DFT results

formula	space group	case	experiment	theory	remark	calculated lowest direct band-gap energy E_dir [eV]
rock-salt silver chloride	Fm-3m	biaxially strained by +2% in the (001) plane, cell otherwise fixed	unstrained AgCl (Fm-3m): smallest direct gap = 5.15 eV (single crystal, direct transition at zone centre)	r²SCAN+D3(BJ)	-	3.497
Sn₃S₂Se₄	C2/m	+1% isotropic strain within the (100) plane	-	PBE0@PBE	-	1.928
BiGe₂InTe₅	P3m1	-	-	rev-vdW-DF2	-	0.608
Ag₂Li₂Cl₃Br	Pmm2	-	-	PBE+D3	-	2.462
BaTiO2S	Pm	-1.6% uniaxial strain along [010]	-	r2SCAN	-	2.056
In₄Al₂P₃Sb₃	P3m1	-	-	PBE0	-	0.884
Be₂YN₂Cl	P-6m2	-	-	GW (G0W0@PBE)	-	3.265
alpha-GeTe	R3m	-2.4% biaxial strain in the (10-10) plane	-	HSE06	doubtful: the step to a band edge, which was taken from another method's bands, may not hold here	0.581